Computed values

DFT (PBE) gives CdZnS2 in P-4m2 (-4.5% biaxial strain in the (001) plane) a lattice constant a of 3.820 Å, a lattice constant c of 6.060 Å, a density of 4.544 g/cm³, a mean distance to the nearest neighbour of 2.394 Å, a shortest distance from Cd to its first shell of neighbours of 2.534 Å and a longest distance from Cd to its first shell of neighbours of 2.534 Å. DFT (PBE) predicts that TaNb2N3 in Cm has a lattice constant a of 7.720 Å, a lattice constant b of 2.957 Å, a lattice constant c of 5.880 Å, a density of 10.35 g/cm³, a mean distance to the nearest neighbour of 2.230 Å and a β of the conventional cell of 102.1 °. DFT (PBE) predicts that monoclinic Mg₃Zn₅O₈ in Pm has a lattice constant a of 7.730 Å, a lattice constant b of 3.296 Å, a lattice constant c of 7.730 Å, a density of 4.463 g/cm³, a mean distance to the nearest neighbour of 1.991 Å and a β of the conventional cell of 94.45 °. DFT (PBE) predicts that Ga3AlN4 in Cm (+2% biaxial strain in the (001) plane) has a lattice constant a of 10.79 Å, a lattice constant b of 3.255 Å, a lattice constant c of 10.92 Å, a density of 5.161 g/cm³, a mean distance to the nearest neighbour of 1.952 Å and a shortest distance from N to its first shell of neighbours of 1.916 Å. DFT (PBEsol) predicts that monoclinic LaBrCl₂ in Pm has a lattice constant a of 7.500 Å, a lattice constant b of 4.358 Å, a lattice constant c of 7.592 Å, a density of 4.422 g/cm³, a mean distance to the nearest neighbour of 2.952 Å and a β of the conventional cell of 118.7 °. DFT (PBEsol) predicts that cubic WNi₂Al in Fm3̄m (at 16 GPa) has a lattice constant a of 5.733 Å, a density of 11.57 g/cm³, a mean distance to the nearest neighbour of 2.482 Å, a shortest distance from W to its first shell of neighbours of 2.482 Å, a longest distance from W to its first shell of neighbours of 2.482 Å and a change in volume of -5.864 %. DFT (PBE) predicts that trigonal YLuO₃ in P3m1 has a lattice constant a of 3.637 Å, a lattice constant c of 5.864 Å, a density of 7.708 g/cm³, a mean distance to the nearest neighbour of 2.258 Å, a shortest distance from Lu to its first shell of neighbours of 2.172 Å and a longest distance from Lu to its first shell of neighbours of 2.270 Å. DFT (PBE) gives orthorhombic YSc₂N₃ in Cmcm a lattice constant a of 11.49 Å, a lattice constant b of 6.596 Å, a lattice constant c of 4.678 Å, a density of 4.138 g/cm³, a mean distance to the nearest neighbour of 2.164 Å and a shortest distance from N to its first shell of neighbours of 2.124 Å. DFT (PBEsol) predicts that rhombohedral Zn₂SeTe in R3m (-2.4% biaxial strain in the (0001) plane) has a lattice constant a of 4.042 Å, a lattice constant c of 82.35 Å, a density of 5.770 g/cm³, a mean distance to the nearest neighbour of 2.482 Å, a shortest distance from Te to its first shell of neighbours of 2.555 Å and a longest distance from Te to its first shell of neighbours of 2.621 Å. DFT (PBE) predicts that trigonal Ti₃CN₂ in P3̄m1 (+1% biaxial strain in the (11-20) plane) has a lattice constant a of 3.043 Å, a lattice constant c of 7.479 Å, a density of 5.125 g/cm³, a mean distance to the nearest neighbour of 2.132 Å, a shortest distance from N to its first shell of neighbours of 2.126 Å and a longest distance from N to its first shell of neighbours of 2.187 Å. rVV10 predicts that monoclinic ZrMo₃Te₈ in Pm (at 2 GPa) has a lattice constant a of 6.596 Å, a lattice constant b of 3.545 Å, a lattice constant c of 13.45 Å, a density of 7.409 g/cm³, a mean distance to the nearest neighbour of 2.791 Å and a shortest distance from Mo to its first shell of neighbours of 2.731 Å. r2SCAN meta-GGA predicts that Ge4Si3C in Cm (-2.4% biaxial strain in the (001) plane) has a lattice constant a of 13.49 Å, a lattice constant b of 3.667 Å, a lattice constant c of 6.492 Å, a density of 4.445 g/cm³, a mean distance to the nearest neighbour of 2.158 Å and a shortest distance from Si to its first shell of neighbours of 1.939 Å.